First-principles data

At the r2SCAN level, cubic SrTiO3 (Pm-3m) containing 1.0×10²¹ cm⁻³ substitutional H on O sites (2.08% site fraction) (periodically doped with neutral impurities, r2SCAN cell parameters from before doping) (remark: the same calculation in HSE06 missed its lab check) shows a change in the electron optical mass on including SOC (rigid bands of the undoped host filled with as many electrons) of 1 %.

According to r2SCAN, AlAs (F-43m) with Cd on 6.25% of the Al sites (1.4×10²¹ cm⁻³) (periodic array of neutral dopants, at the undoped r2SCAN lattice) (remark: the same calculation in HSE06 missed its lab check) has a spin-orbit correction to the optical mass of the rigid-band host at equal hole concentration of 22 %.

At the r2SCAN level, ZnO (P63mc) with Tl on 6.25% of the Zn sites (2.6×10²¹ cm⁻³) (periodic array of neutral dopants, at the undoped r2SCAN lattice) (remark: the same calculation in HSE06 missed its lab check) shows a change in the electron optical mass on including SOC (rigid bands of the undoped host filled with as many electrons) of 0.0 %.

According to r2SCAN, 4H-SiC (space group P6₃mc) in which Be replaces 2.78% of the Si atoms (1.3×10²¹ cm⁻³) (periodic charge-neutral dopants, site bordering 4 C (h), lattice of the undoped crystal from r2SCAN, site point group 3m) (remark: the same calculation in HSE06 missed its lab check; another form is close in energy, and other methods may prefer it) has a spin-orbit correction to the optical mass of the rigid-band host at equal hole concentration of 0.0 %.